Simulation summary

At the binary-encounter-Bethe (BEB) theory on G0W0 levels//ωB97X-D3(BJ) level, gaseous WCl5(NCMe) (name: (acetonitrile)pentachlorotungsten) (remark: not checked against measurements) shows a total electron-impact ionization cross section at 10 eV of 0.176 Å², a total electron-impact ionization cross section at 12 eV of 1.33 Å², a total electron-impact ionization cross section at 15 eV of 5.28 Å², a total electron-impact ionization cross section at 20 eV of 12.4 Å², a total electron-impact ionization cross section at 30 eV of 21.7 Å² and a total electron-impact ionization cross section at 50 eV of 28.8 Å².
At the rev-vdW-DF2 level, Al(CH3)3 adsorbed on Rh(211) precovered with 5.6 Cl per nm² (1.07 nm² cell) (remark: a bond is so stretched that an adsorbate may be little more than its pieces; an adsorbed state may be short-lived; it may split as it lands) shows a Bader charge on the adsorbate (net) of 1.14 e, a change in surface work function after adsorption of -0.50 eV and a highest harmonic wavenumber of the adsorbate of 3057 1/cm.
According to r2SCAN-D4//ωB97X-D3(BJ), the gas-phase abstraction NbH3Cp2 + CH3 → NbH2Cp2 + CH4 (remark: the same calculation in ωB97M-V missed its lab check on activation energies) has an activation enthalpy at 298 K relative to the separated reactants on the doublet surface of -0.8 kJ mol⁻¹.
At the r2SCAN on r2SCAN+rVV10 geometries level, an S atom (in SH; bonded to H, and to 2 La of the surface; accepting an H bond from O) of the adsorbed product of the step OH* + H2S → SH* + H2O on hydroxylated hexagonal La2O3(0001), with 10.0 OH per nm² (coverage 0.83 per nm²) (remark: one of several forms of this termination; the surface is metastable, as it has a lower form; the product may have lower forms; a little less sure, as it converged slowly) shows a Bader charge of S with the core hole (hole charge included) of -0.33 e and a gain in QTAIM electron population of the adsorbate due to the core hole (exaggerates the charge transfer) of 0.24.
At the ωB97M-V/SMD//B3LYP-D4 level, the Si-N cleavage reaction in silicon nitride wet etching by aqueous OH⁻ (model cluster SiF3-N(SiH3)2) (6 further explicit waters, etchant at 1 mol/L, a second alternative to the lowest path found, associative path) (remark: this method missed its lab check; rough, as a constrained structure stands in for a saddle; ωB97M-V's Si-N barriers are far below those from measured etch rates) shows a ΔG‡(25 °C, largest rise from reactants or any earlier minimum) of 80.7 kJ mol⁻¹.
According to TASK, a Ga-site vacancy close to the interface of Si3N4 on the polar Al0.25Ga0.75N faces (0.7 Å into the Al0.25Ga0.75N from interface 1, the metal face, (0001), of Al0.25Ga0.75N against Si3N4, at a site bonded to 4 N) (remark: one site in one model; a metastable level in HSE06; includes a wider rearrangement of the stack; not converged with the cell's size; the same calculation in HSE06 missed its lab check) has a Fermi level position above the Al0.25Ga0.75N VBM where the stable charge state changes between +3 and +2 of 0.57 eV.
According to PBE0-D3(BJ)//ωB97X-D3(BJ), the gas-phase protolysis Ni(CH2CHCH2)Cp + CH3CH2OH → Ni(CH3CH2O)Cp + CH3CHCH2 (remark: the same calculation in ωB97M-V missed its lab check on activation energies; spin-contaminated) has a ΔH‡(298 K) relative to separated reactants on the singlet surface of 58.8 kJ mol⁻¹.
At the r²SCAN level, WC (P-6m2) (WC-type structure, in shear on (11-22) along [11-2-3], other stresses relaxed) shows a Cauchy shear stress τ under 21% shear deformation of 53.0 GPa, a Cauchy shear stress τ under 24.5% shear deformation of 57.3 GPa, a Cauchy shear stress τ under 28% shear deformation of 58.8 GPa, a Cauchy shear stress τ under 29.8% shear deformation of 58.7 GPa and a Cauchy shear stress τ under 31.5% shear deformation of 56.6 GPa.
According to HISS, O vacancy decorated with 2 F atoms near the (001) interface of monoclinic HfO2 on amorphous SiO2 (0.8 Å into the monoclinic HfO2 from interface 2) (remark: one site in one model; shallow levels aren't counted) has a stable charge across the gap of monoclinic HfO2 of 0.00 e.
According to r2SCAN+rVV10, the band of the antisymmetric deformation of CH3 bonded to N (4 modes per cell) at the reacting site after the step SiMe3(NMe2) → SiMe3* + NMe2* on bare α-quartz SiO2(0001) with a siloxane-bridged termination (1.4 nm² cell) (remark: such values missed their lab check in r2SCAN+rVV10; the product may have lower forms) has a harmonic freq. (intensity-weighted avg.) of 1496 1/cm and a harmonic frequency ω of the deuterated analog (D for H) of 1076 1/cm.
According to r²SCAN, an O atom (bonded to 1 In and 2 Ga; 2.61 Å from the defect) at interstitial H (charge -1; as H on metal; nearest metals Zn at 1.7 Å, In at 1.8 Å, Ga at 2.8 Å, Ga at 2.9 Å and Ga at 3.4 Å) in amorphous InGaZnO_x (In/Ga/Zn molar ratio 1/4/1) (remark: not checked against measurements; a learned potential made the glass; usually not the lowest form at this charge; without the cell's charged background, about 0.2 eV higher per unit of positive charge; with the core hole its sign may differ) has an initial-state oxygen 1s core-electron binding energy minus its mean value in the film without defects of -0.37 eV and a defect-induced initial-state shift in the O 1s binding energy of the same atom of -0.40 eV.
According to TASK on r2SCAN geometries, Zn2SnO4 (P4122) with Mo on 3.12% of the Zn sites (7.7×10²⁰ cm⁻³) (periodic array of neutral dopants, site beside 6 O, at the undoped r2SCAN lattice, no spin-orbit coupling) (remark: not checked against measurements) has a percentage contribution of molybdenum to the conduction band minimum (CBM) of 0.7 % and an Ec(minority spin) − Ec(majority spin) of 0.025 eV.
According to HSE06-D3//r2SCAN+rVV10, InMe3 adsorbed on fluorinated α-Al2O3(0001), with 5.1 terminal F and 5.1 bridging F per nm² (coverage 0.73 per nm², reacted: split into InC2H6 (on F) and CH3 (on Al), 1 In-C bond opened) (remark: not checked against measurements; other products may be lower) has an adsorption energy with surface reaction, referenced to the gas-phase molecule (exothermic negative) of -2.12 eV.
According to r²SCAN, a sodium substitutional (Na_Os) in Os (P63/mmc) (remark: not checked against measurements) has a Na defect formation energy (reference: elemental bulk Na) of 3.60 eV.
According to r2SCAN+rVV10, an isolated Ag adatom on Co(0001) under 1.5% biaxial compressive strain (remark: not checked against measurements) has a surface migration energy by the hopping mechanism, easiest direction of 0.034 eV.
According to harmonic transition-state theory on rev-vdW-DF2, the reaction Cu(P(CH3)3)(Cp)* + O* → Cu(P(CH3)3)* + cyclo[CH(O)CHCHCHCH]* on Cu(111) (remark: this method missed its lab check on barriers; only an estimate, as no saddle converged) has a 200 °C forward rate constant per site at unit coverages, log10(k/s⁻¹) of 7.3, a 300 °C forward rate constant per site at unit coverages, log10(k/s⁻¹) of 8.1, a 400 °C forward rate constant per site at unit coverages, log10(k/s⁻¹) of 8.7 and a base-10 logarithm of the per-site reverse rate constant in s⁻¹ at 300 °C and unit coverages of 12.3.